| compound | space group | functional | main EELS peak energy (TDDFT) [eV] |
|---|---|---|---|
| CaAl2Si2 | P-3m1 | time-dependent r²SCAN | 15.0 |
| hexagonal NiMnGe | P6_3/mmc, No. 194 | time-dependent r²SCAN | 20.5 |